- CaCoGe2Mn (space group No. 119), +1.5% biaxial strain in the (001) plane, other dimensions held: r²SCAN (remark: without LO-TO splitting) top optical phonon 256 cm⁻¹
- ZrPb2S5Se (space group P3m1), on the lattice of ZrSn2S5Se: rVV10 (remark: without LO-TO splitting) top optical phonon 306 cm⁻¹
- LuN4Sc3 (space group No. 123): PET-OMAD-S (machine-learned potential) (remark: without LO-TO splitting) top optical phonon 614 cm⁻¹
- BiF6Y (space group No. 225): r²SCAN (remark: without LO-TO splitting) top optical phonon 572 cm⁻¹